Simulation summary

Formula & System & Functional & Remark & Log10 of the reaction probability per collision from the gas (300 °C, if the layer doesn't block it) \\
\hline
Ir(CH$_2$CHCH$_2$)$_3$* → Ir(CH$_2$CHCH$_2$)$_2$(CH$_2$CCH$_2$)* + H* on Ir(111) precovered with 7.4 O/nm² & cell cross-section 1.61 nm^2 & harmonic transition-state theory on rev-vdW-DF2 & this method missed its lab check on clean surfaces' barriers; the barrier may be far too high, as the path may not begin at the reactant's lowest pose; any barrier to entering the layer is left out; may be too fast, as any rise to the separated fragments isn't counted & -0.1 \\
O$_3$* → O$_2$* + O* on Rh(111) precovered with 4.0 Cl/nm² & cell cross-section 1.01 nm^2 & harmonic transition-state theory on r2SCAN+rVV10//rev-vdW-DF2 & the same calculation in rev-vdW-DF2 missed its lab check on clean surfaces' barriers; a stray imaginary mode, so a lower structure may lie near; any barrier to entering the layer is left out; no saddle was found on the path; the slab's lower magnetic state isn't used & 0.0 \\
dehydrogenation of the ethyl ligand, Ru(C2H5)Cp(CO)2* → Ru(C2H4)Cp(CO)2* + H*, on Ru(10$\bar{1}$5) bearing 8.9 CO per nm² & cell cross-section 1.69 nm^2 & harmonic transition-state theory on r2SCAN+rVV10//rev-vdW-DF2 & the same calculation in rev-vdW-DF2 missed its lab check on clean surfaces' barriers; any barrier to entering the layer is left out; may be too fast, as any rise to the separated fragments isn't counted & 0.0 \\
Mo((CH$_3$)$_3$CN)2(N(CH$_3$)$_2$)2* → Mo((CH$_3$)$_3$CN)2(N(CH$_3$)$_2$)* + N(CH$_3$)$_2$* on Mo(321) with 5.4 CH$_3$/nm² preadsorbed & cell cross-section 1.67 nm^2 & harmonic transition-state theory on rev-vdW-DF2 & this method missed its lab check on clean surfaces' barriers; the barrier may be far too high, as the path may not begin at the reactant's lowest pose; the saddle has no imaginary mode on a rigid slab; the layer rearranges into a higher form than its reference, and a lower one may exist; the search may have missed a lower arrangement of the layer; may be too fast, as any rise to the separated fragments isn't counted & -5.0 \\